First-principles data

Calculations on a neutral interstitial H atom in CsGeO6I [P312] (pure-element reservoirs, 27-atom supercell) with hybrid DFT (HSE06) (remark: doubtful: it includes the strain energy of another functional's geometry) yield an energy of formation of 0.05 eV. Calculations on a neutral O interstitial in ScPd6Sn2 [P-62m] (27-atom cell, from the pure elements) with DFT (PBEsol) yield an energy of formation of -1.28 eV. Calculations on a neutral Se vacancy in TiMoSeTe3 [P-1] (24-atom cell, from the pure elements) with SevenNet-l3i5 (machine-learned potential) (remark: doubtful: it includes the strain energy of another functional's geometry) yield an energy of formation of 2.43 eV. Calculations on a neutral vacancy on the Si sublattice in FeB-type hafnium monosilicide [Pnma] (in the silicon-rich limit, using a cell of 32 atoms) with DFT (PBEsol) yield an energy of formation of 2.84 eV.